Computed values

## Ca2AgN (calcium silver nitride) (space group Cmcm, No. 63)
SG4 results
remark: doubtful: it includes the strain energy of another functional's geometry
energy of formation: -0.57 eV per atom

## ordered Sn0.5Ge0.5Se2 (space group C2/c, No. 15)
MACE-MPA-0+D3(BJ) (machine-learned potential) results
energy of formation: -0.30 eV per atom

## Sc7Co2S2 (space group Imm2)
GGA-PBEsol results
energy of formation: -0.90 eV per atom

## WSe3 (space group Cmcm)
HSE06 hybrid DFT results
remark: doubtful: it includes the strain energy of another functional's geometry
energy of formation: 0.09 eV per atom

## Au-Cu-Zn compound Au4Cu2Zn3 (space group C2/m, No. 12)
GGA-PBEsol results
energy of formation: -0.16 eV per atom

## Zr2TaNb2VN2 (space group I4mm, No. 107)
MS-PBEl results
remark: doubtful: it includes the strain energy of another functional's geometry
energy of formation: -0.81 eV per atom

## TaNbInC (space group P-6m2)
SG4 results
remark: doubtful: it includes the strain energy of another functional's geometry
energy of formation: -0.50 eV per atom

## β-Mg2SiO4
WC results
remark: doubtful: it includes the strain energy of another functional's geometry
energy of formation: -2.87 eV per atom
measured: formation enthalpy = -2139 kJ/mol (wadsleyite, 298 K)